{"compound": "4H-silicon carbide", "system": "pair made of a Ga substitutional on Si and a Mg substitutional on Si, 4H polytype, charge 0, spin 3/2, on the hexagonal site of Si and the quasi-cubic site of Si, about Cs symmetry, nucleus: Si with 4 C at 1.82 to 1.89 Å, 1.82 Å from the atom with the most spin, mean of 2 alike", "method": "PBEsol on HSE06 geometries", "remark": "the isotropic part lacks core polarization", "A_iso(²⁹Si) [MHz]": 7.18, "silicon-29 dipolar hyperfine coupling constant (A∥ − A_iso)/2 [MHz]": -0.48}
{"compound": "diamond cubic silicon", "space_group": "Fd3̄m", "system": "pair made of Au at a substitutional site and Sn at a substitutional site, charge 0, spin 1/2, about Cs symmetry, nucleus: Si with 4 Si at 2.36 to 2.37 Å, 3.82 Å from the atom with the most spin, mean of 2 alike", "method": "DD-PBE0 on HSE06 geometries", "remark": "the isotropic part lacks core polarization", "A_iso(²⁹Si) [MHz]": -10.8, "silicon-29 dipolar hyperfine coupling constant (A∥ − A_iso)/2 [MHz]": -2.49}
{"compound": "beta-silicon nitride", "system": "Os substitutional on Si, charge -1, spin 1/2, about Cs symmetry, nucleus: Si with 4 N at 1.67 to 1.78 Å, 2.71 Å from the atom with the most spin", "method": "PBEsol on HSE06 geometries", "remark": "the isotropic part lacks core polarization", "A_iso(²⁹Si) [MHz]": -3.90, "silicon-29 dipolar hyperfine coupling constant (A∥ − A_iso)/2 [MHz]": -1.50}
{"compound": "hafnium orthosilicate", "space_group": "I4₁/amd", "system": "pair made of a La substitutional on Hf and a P substitutional on Si, charge +1, spin 1/2, about C2v symmetry, nucleus: Si with 4 O at 1.61 to 1.62 Å, 4.18 Å from the atom with the most spin, mean of 2 alike", "method": "PBEsol on HSE06 geometries", "remark": "not a gapped ground state in this method; the isotropic part lacks core polarization", "A_iso(²⁹Si) [MHz]": 3.72, "silicon-29 dipolar hyperfine coupling constant (A∥ − A_iso)/2 [MHz]": -0.32}